DFT results

1. LaRh2(110) on a HfGeTe4(010) substrate: r2SCAN+rVV10 (remark: this method failed a lab check: work of separation) work of separation 1.66 J/m²
2. Ca2SF2 (P-3m1): r2SCAN+rVV10 K_0 75 GPa